First-principles data

crystal	symmetry	case	method	remark	result
Al2YLaO6	Imm2	neutral aluminum vacancy defect (VAl), supercell of 40 atoms	PBEsol	-	total spin moment per cell 2.999 μ_B; largest local spin magnetic moment μ_spin 0.290 μ_B
Mo2TaZrS8	Pmm2	substitutional tungsten on the molybdenum site (WMo) (site 1 of 2), 1 in every 4 substituted	rev-vdW-DF2	doubtful: it includes the strain energy of another functional's geometry	substitutional energy 0.08 eV
WTi3GeSi7	P2	neutral antisite germanium on the silicon sublattice (GeSi) (site 7 of 7), supercell of 36 atoms	r2SCAN	-	density of states within about 0.4 eV of the Fermi energy 0.290 states/eV per atom
Zr5C2N3	I4/mmm	-	r2SCAN	-	lattice parameter a 3.279 Å; c 23.21 Å; ρ 6.951 g/cm3; nearest-neighbor distance averaged over all atoms 2.286 Å; minimum atomic pair distance r_min 2.265 Å